Formula & Case & Functional & Remark & Result \\
\hline
Si0.5Ge0.5(100), with OH on each dimer's Si and H on its Ge, on alternate sides of the row & etch step (*GeH)(*Si)2Si(OH) + HBr(g) → (*GeH)(*Si)2SiBr + H2O(g) (HBr replacing OH), at the Si that starts bonded to O at 1.66, Si at 2.35, Si at 2.36 and Ge at 2.47 Å, whose 1.66 Å bond breaks, 1.22 nm² cell & transition-state theory on HSE06-D3(BJ)//r²SCAN+rVV10 with a CCSD(T) cluster correction & r2SCAN+rVV10 missed its lab check on barriers; one random arrangement of the alloy & common logarithm of the rate in s⁻¹ per empty site for crossing the barrier from the gas at 1 Torr and 25 °C -6.1; common logarithm of the rate in s⁻¹ per empty site for crossing the barrier from the gas at 1 Torr and 250 °C -2.5; common logarithm of the rate in s⁻¹ per empty site for crossing the barrier from the gas at 1 Torr and 600 °C -0.5; log10 of the elementary-step rate constant in s⁻¹ from the adsorbed state at T = 25 °C -1.8; log10 of the elementary-step rate constant in s⁻¹ from the adsorbed state at T = 250 °C 4.4; log10 of the elementary-step rate constant in s⁻¹ from the adsorbed state at T = 600 °C 7.6 \\
amorphous In-Ga-Zn oxide (In:Ga:Zn = 1:1:4) & Zn atom (bonded to 4 O at 1.92 to 2.05 Å) (the lower in coupling of 2 such), defect-free, quenched sample 5 & r2SCAN & such values missed their lab check; a learned potential made the glass & electric quadrupole interaction constant C_Q(⁶⁷Zn) -16.6 MHz; EFG asymmetry parameter η 0.59 \\